Computed values

W(110) (clean surface), tricarbonyl(2,3-dimethylbutadiene)ruthenium adsorbed, 10 Pa gas pressure, 1.13 nm² cell by transition-state theory on optB88-vdW//r²SCAN+rVV10 (remark: not checked against measurements) → log10 of the equilibrium fractional coverage by the intact molecule, ignoring reactions (250 °C) 0.0
MoO₂Cl₂ on clean Pd(111), molecular adsorption, coverage 0.95 nm⁻² by r²SCAN+rVV10 (remark: at best metastable, as a reacted form is lower in r2SCAN+rVV10) → deformation energy of the surface 0.10 eV, deformation energy of the adsorbate 2.01 eV, interaction energy of the deformed adsorbate and surface -3.85 eV, nonlocal dispersion term of the adsorption energy -0.64 eV, zero-point energy change on adsorption -0.01 eV, highest harmonic wavenumber of the adsorbate 973 cm-1
gas-phase oxidative addition WCp2 + SiH2Cl2 → WH(SiHCl2)Cp2 by transition-state theory with Eckart tunneling on PBE0-D3(BJ)//ωB97X-D3(BJ) (remark: the same calculation in ωB97M-V missed its lab check on rates; part of the path wasn't followed, so the barrier may be higher; needs a change of spin, so may be far slower; overstated, as the saddle lies below the reactants; may be far slower at low pressure; strong spin-orbit coupling is left out) → log10 of the rate constant in cm³ molecule⁻¹ s⁻¹ (100 °C, triplet path, high-pressure limit) -13.9, log10 of the rate constant in cm³ molecule⁻¹ s⁻¹ (200 °C, triplet path, high-pressure limit) -14.2, log10 of the rate constant in cm³ molecule⁻¹ s⁻¹ (300 °C, triplet path, high-pressure limit) -14.4, log10 of the rate constant in cm³ molecule⁻¹ s⁻¹ (400 °C, triplet path, high-pressure limit) -14.5
(111) surface of platinum carrying 8.4 F per nm² on the terrace, etch step *PtF3 + *F → PtF4(g) (the Pt is an adatom, and takes F from the terrace), 1.07 nm² slab cell by r²SCAN+rVV10 (remark: not checked against measurements; a higher saddle may lie on the way; its electronic state is in doubt) → activation barrier 0.58 eV
clean GaN(101̄0) surface, surface Ga atom (bonded to 3 N, and to O of the adsorbate; level with the adsorbate-free surface's top heavy atom; Ga-N 1.85 to 1.96 Å, Ga-adsorbate O 1.90 Å) beside reacted acetylacetone (enol) (split into C5H7O2 (on Ga) and H (on N)), θ = 1.01 nm⁻² by r²SCAN ΔSCF on r²SCAN+rVV10 geometries (remark: its lab check passed, but had no case like this; other products may be lower) → core-level Ga 2p3/2 binding-energy shift (relative to the substrate's own line) 0.16 eV, initial-state part of the Ga 2p3/2 shift (relative to the substrate's own line) -0.14 eV, final-state (screening) part of the Ga 2p3/2 shift (relative to the substrate's own line) 0.30 eV
Ge(100)-(2×1), with one H on each dimer atom, gain peak (mostly the C-H stretch of CH3 bonded to N; the higher in wavenumber of 2 such) in the infrared difference spectrum (after less before, reacting groups only, field normal to the surface, 20 cm-1 line width) of the step Ge-H* + SiMe3(NMe2) → Ge-NMe2* + SiHMe3, 1.3 nm² cell by r²SCAN+rVV10 (remark: the product may have lower forms) → harmonic wavenumber 3012 cm-1
argon–iodine neutral-atom pair in isolation, collision: head-on, energy: CM frame, electronic state: lowest found by scalar-relativistic PBE0 (remark: not checked against measurements) → distance of closest approach (at 1000 eV) 0.600 Å, distance of closest approach (at 3000 eV) 0.4047 Å
SiO₂ on Si₀.₇₅Ge₀.₂₅(110) with the in-plane lattice parameter of the Si₀.₇₅Ge₀.₂₅ fixed to that of Si, Si dangling bond (backed by three Si, a centre of the Pb family) near the interface, 0.7 Å into the Si0.75Ge0.25 from interface 2, total charge +1, reaction: Si-H + H in a bond of the channel → bare Si + H2 by HSE (remark: one path at one site in one model; the H2 is bound to the site; an end point may not be fully relaxed; this method missed its lab check) → energy of the initial state relative to the neutral dangling bond alone, H2 in the gas and a hole at the valence edge of Si0.75Ge0.25 -0.16 eV, energy of the transition state relative to the neutral dangling bond alone, H2 in the gas and a hole at the valence edge of Si0.75Ge0.25 0.72 eV, energy of the final state relative to the neutral dangling bond alone, H2 in the gas and a hole at the valence edge of Si0.75Ge0.25 0.04 eV
non-crystalline Si₃N₄, one Ne atom, guest at the saddle point in one glass model's migration bottleneck, inside a ring with 5 Si and 5 N members, centred 1.69 Å from the nearest atom before gas insertion, tightest contact Ne to N 2.07 Å by r²SCAN+rVV10 (remark: a learned potential made the glass) → Bader charge of Ne -0.09 e, largest displacement of an atom of the glass 0.39 Å, strain energy of the glass 1.20 eV
B- and P-doped silica glass with B:P:Si = 3:2:14 (simulated as Si₂₈B₆P₄O₇₅), reaction P-O + H2O → P-OH + H-O of one molecule with one P-O bond, at one 1.57 Å bond picked for a low transition state, with the attacked P bonded to 4 O, and the leaving O to 1 P and 1 Si at an angle of 128° to the bond, with the molecule beside it, before it reacts by r²SCAN+rVV10 (remark: the glass is a bond-switching model) → Bader charge of the attacked P 3.76 e, Bader charge of the leaving O -1.60 e, Bader charge of the molecule's O -1.26 e, Bader charge of the transferred H 0.63 e
O dangling bond (backed by one Si) near the interface of SiO2 on Si(001), 3.8 Å into the amorphous SiO2 from interface 1, total charge 0, reaction: O-H + H′2 → O-H′ + HH′ by r²SCAN + transition-state theory with a kT/h prefactor (remark: one path at one site in one model; the same calculation in HSE06 missed its lab check) → log10 of the zero-point-corrected reverse rate per second (at 125 °C) -22.2, log10 of the zero-point-corrected reverse rate per second (at 400 °C) -7.6
pristine p(2×2)-reconstructed Si(100) with buckled dimers, C atom (bonded to H and 2 O, and to Si of the surface) of intact adsorbed HCOOH, θ = 0.85 nm⁻² by PBEsol ΔSCF on r²SCAN+rVV10 geometries (remark: at best metastable, as a reacted form is lower) → core-level C 1s binding energy (from the vacuum level of the adsorbate-free surface, calibrated to one measured line) 291.44 eV